| formula | case | functional | remark | isotropic hyperfine parameter a(⁶⁹Ga) [MHz] | dipolar hyperfine coupling T(⁶⁹Ga) (A∥ = A_iso + 2T) [MHz] |
|---|---|---|---|---|---|
| GaN (gallium mononitride) | Mn_Ga–V_Ga center, charge -2, spin 3/2, about Cs symmetry, nucleus: Ga with 4 N at 1.94 to 1.96 Å, 3.18 Å from the atom with the most spin | DFT-HSE06 | may be spin-contaminated; the isotropic part lacks core polarization | 15.3 | 0.61 |
| beta-gallium sesquioxide | C_i, charge +1, spin 1/2, about C1 symmetry, nucleus: Ga with 6 O at 1.92 to 2.14 Å, 4.58 Å from the atom with the most spin | DFT-HSE06 | this charge is never the stable one; the isotropic part lacks core polarization | 50.5 | 1.79 |